Calculated properties

Formula  Space group  Case  Functional  Remark  Result
B-tantalum(V) oxide  C2/c, no. 15  $\mathrm{As_{O}}$, on the 8f site with 2 Ta neighbours at a mean 1.92 Å  HSE06 hybrid DFT  -  shortest As–O separation, defect charge +7 1.78 Å; magnitude of the As displacement from its lattice site for defect charge +7 2.12 Å
4H-silicon carbide  -  $\mathrm{Ag_{Si}}$, 4H polytype, charge -2, spin 1/2, on the hexagonal site of Si, about C1 symmetry, nucleus: Si with 4 C at 1.84 to 1.90 Å, 1.84 Å from the atom with the most spin  DD-PBE0 on HSE06 geometries  -  net spin within the atom's Voronoi cell 0.016 electrons
shorted ferroelectric capacitor of (001)-oriented HfO$_2$ (space group Pca2_1) with VO$_2$-terminated SrVO$_3$(001) electrodes  -  8 cation planes thick, cubic perovskite SrVO3 strained to fit the film, abrupt single-domain model, polarization counted from cubic fluorite  PBEsol in Quantum ESPRESSO on r2SCAN+rVV10 geometries  the same calculation in HSE06 missed its lab check; the electrode is strained by up to 7.2%; an electrode reconstructed; sensitive to spin  n-type SBH (polarization away from the interface) 2.09 eV; conduction-band offset from the electrode Fermi level (P toward the interface) 2.94 eV; p-type SBH (polarization away from the interface) 2.35 eV; Schottky barrier for holes Φ$_{Bp}$ (P toward the contact) 1.51 eV
single Si vacancy in the near-interface region of Al$_2$O$_3$ on (001)-oriented Si  -  4.6 Å into the Si from interface 1, the upper (001) face of Si against Al2O3, at a site bonded to 4 Si  HISS  one site in one model; a metastable level in HSE06; a nearby site is lower; a lower state of another sort isn't counted; includes a wider rearrangement of the stack; not converged with the cell's size; the same calculation in HSE06 missed its lab check  E$_t$ − E$_v$ (0/-1), Si 1.37 eV
monoclinic zirconium oxide  P2$_1$/c, no. 14  $\mathrm{Sc_{Zr}}$–$\mathrm{La_{Zr}}$ complex, charge -1, spin 1/2, about C1 symmetry, nucleus: Zr with 7 O at 2.02 to 2.37 Å, 2.09 Å from the atom with the most spin  HSE06 hybrid DFT  this charge is never the stable one; the isotropic part is numerically unsure by about 3 MHz; the isotropic part lacks core polarization  ⁹¹Zr Fermi contact term A$_{iso}$ 14.7 MHz
bilayer of BiTeI (Te-Bi-I from the bottom) on BiTeI (I-Bi-Te from the bottom) sliding from AcB CbA to AcB AcB stacking  -  sites lettered from the bottom, anions in capitals  DFT-LDA  not checked against measurements; the LDA lacks long-range dispersion  interlayer binding energy (in AcB AcB stacking) 15.24 meV/Å²
a-In–Ga–Zn–O with cation ratio In:Ga:Zn = 4:1:1  -  O atom (bonded to 4 In at 2.12 to 2.40 Å), defect-free, quenched sample 5  r2SCAN meta-GGA  such values missed their lab check; a learned potential made the glass  oxygen-17 quadrupolar coupling C_Q -3.38 MHz; η$_Q$ 0.52
nitrided SiO$_2$ film on the polar 4H-SiC surfaces  -  Si atom (bonded to 4 O at 1.60 to 1.75 Å; 2.5 Å from the defect's centre; 4.6 Å into the amorphous SiO2 from the interface at the Si face (0001) of 4H-SiC) at an O vacancy (charge +2; 5.4 Å into the amorphous SiO2 from the interface at the C face (000-1) of 4H-SiC) in a stack  HSE06 ΔSCF  atoms' shifts narrowly missed their lab check; one small model of the interface; not converged with the cell's size; the frozen core made Si's shifts 12% too large in test molecules  Si 2p BE shift vs. the same atom without the defect 1.32 eV
hydroxylated monoclinic HfO2(-111), with 2.3 terminal OH, 2.3 bridging OH and 2.3 H2O per nm²  -  N atom (in C6H19HfN3; bonded to H, 2 C and Hf; donating an H bond to O) of reacted Hf(NMe2)4 (split into C6H19HfN3 (with H from the slab, on Hf and O) and C2H7N (with H from the slab, with no bond to the surface)), coverage 0.76 per nm²  r2SCAN ΔSCF on r2SCAN+rVV10 geometries  its lab check passed, but had no case like this; other products may be lower  N 1s core-level binding energy (CLBE, from the surface's pre-adsorption vacuum level, aligned to one measured peak) 404.89 eV
non-crystalline TiSi$_2$O$_6$  -  reaction Ti-O + NH3 → Ti-NH2 + H-O of one molecule with one Ti-O bond, at one 2.18 Å bond picked for a low product, with the attacked Ti bonded to 6 O, and the leaving O to 3 Ti at angles of 92° and 98° to the bond  r2SCAN+rVV10  barely checked against measurements; a learned potential made the glass; other bonds change too; probably about 0.2 eV too low, to judge by coupled cluster on molecules; the search is unsure in glasses with a metal; includes the molecule's move from another atom, where it may react more easily  E$_a$ (from the molecule's lowest state next to the bond) 1.15 eV
the gas-phase ligand exchange VCl4 + Al(C2H5)3 → V(C2H5)Cl3 + Al(C2H5)2Cl  -  -  CCSD(T)//ωB97X-D3(BJ)  not checked against measurements  Δ$_r$H(298 K) -73.7 kJ/mol
β-Si3N4(0001) with 6.0 Si-H and 6.0 NH per nm²  -  Br atom (no bond to the surface; accepting 3 H bonds from N) of reacted HBr (split into Br (with no bond to the surface) and H (on N)), coverage 0.67 per nm²  HSE06 ΔSCF on r2SCAN+rVV10 geometries  not checked against measurements; other products may be lower  Br 3d5/2 binding energy shift relative to Br bonded to H in gas-phase HBr -5.95 eV